{"compound": "ZrSn2S2Se4", "space_group": "P3m1, No. 156", "method": "r2SCAN+rVV10", "energy of formation [eV per atom]": -0.87}
{"compound": "Na5H4F", "space_group": "C2/m, No. 12", "method": "SevenNet-l3i5 (machine-learned potential)", "energy of formation [eV per atom]": -0.69}
{"compound": "ordered Mg0.5Cd0.5Se", "space_group": "Pmn2_1, No. 31", "method": "DFT (PBEsol)", "remark": "without LO-TO splitting", "top optical phonon [cm⁻¹]": 270}
{"compound": "CdBiO2I", "space_group": "I4mm", "method": "MACE-MPA-0 (machine-learned potential)", "volume [Å³ per atom]": 21.5}
{"compound": "ordered ZrMoAl0.75Ga0.25", "space_group": "Amm2, No. 38", "method": "PET-OMAD-S (machine-learned potential)", "energy of formation [eV per atom]": -0.29}
{"compound": "ordered Ga0.75Al0.25Sb0.25As0.75", "space_group": "Amm2, No. 38", "method": "DFT (r2SCAN)", "energy of formation [eV per atom]": -0.39}
{"compound": "MgCd4Se2Te3", "space_group": "R3m", "system": "at 2 GPa", "method": "PET-OMat-S (machine-learned potential)", "remark": "without LO-TO splitting", "top optical phonon [cm⁻¹]": 278}
{"compound": "Sr2Zn3Al5", "space_group": "P-4m2, No. 115", "method": "PET-MAD-S 1.6 (machine-learned potential)", "remark": "without LO-TO splitting", "top optical phonon [cm⁻¹]": 330}
{"compound": "V3CN2", "space_group": "Immm, No. 71", "method": "SCAN", "density of states within about 0.2 eV of the Fermi level [states/eV per atom]": 0.702}
{"compound": "Sc4Se3STe2", "space_group": "C2", "system": "+1% biaxial strain in the (010) plane", "method": "DFT (PBEsol)", "lowest optical phonon at the zone centre (negative if imaginary) [cm⁻¹]": 28.22}
{"compound": "La2PtAu", "space_group": "R3m, No. 160", "method": "LAK", "energy of formation [eV per atom]": -1.16}
{"compound": "ordered ZnS0.6Se0.2Te0.2", "space_group": "R3m, No. 160", "system": "+3% equibiaxial strain in (10-10), other strain components zero", "method": "DFT (r2SCAN)", "lowest optical phonon at the zone centre (negative if imaginary) [cm⁻¹]": 38.65}